compound; symmetry; theory; calculated onset above band gap [eV]; onset of direct absorption at 10 per μm [eV]; direct absorption at 589 nm [per μm]; efficiency of an ideal solar cell 0.5 μm thick by direct absorption [%]
triclinic Li3WO4; P-1; r2SCAN+U shifted to the HSE06 gap; 0.12; 2.99; 0.00; 16.3